{"formula": "Y5Al2Bi2", "sg": "Cmce", "xc": "r2SCAN+rVV10", "magnetic moment [μB per atom]": 0.10}
{"formula": "Cs2NaDyCl6", "sg": "Fm-3m", "xc": "r2SCAN+rVV10", "V/N [Å3/atom]": 30.1}